First-principles data

At the PBE level, monoclinic hafnium dioxide shows a closest interatomic contact involving hafnium of 2.060 Å.

At the r²SCAN level, Hf4CN3 [C2/m] (started as C2/m (form 2)) shows a closest interatomic contact involving hafnium of 2.227 Å.